Computed values

* La3Y2Se6 [R-3m, No. 166]: r2SCAN+rVV10 bare conduction-electron plasma energy Ep 2.98 eV, lowest unscreened intraband plasma energy over electric-field directions 0.26 eV, lowest plasmon excitation energy 1.54 eV, width of the transparent window on the high-energy side of the plasmon 0.00 eV, absorptance averaged over the solar spectrum in the opaque limit 60 %, VLT (10 nm film) 73 %